According to GGA-PBEsol, Ga₂AlSb₃ [P3m1, No. 156] (under biaxial strain of +2% in the (101̄0) plane) has a lowest optical phonon at the zone centre (negative if imaginary) of 28.00 cm⁻¹.